First-principles data

an Ir atom inserted into amorphous Nb2O5 (in the +3 charge state, mean over the most stable site of each cell) was studied in r2SCAN (remark: this method missed its lab check; a learned potential made the glass), where its nearest-neighbor distance of Ir equals 1.99 Å.

Within r2SCAN, an Ir atom inserted into amorphous AlN (in the -1 charge state, mean over the most stable site of each cell) (remark: this method missed its lab check; a learned potential made the glass) is found to have a nearest-neighbor distance of Ir of 2.12 Å.

an extra Ir atom in hydrogenated amorphous silicon, with 10% H (charge -1, mean over cells' lowest sites) was studied in r2SCAN (remark: this method missed its lab check; a learned potential made the glass), where its nearest-neighbor distance of Ir equals 2.28 Å.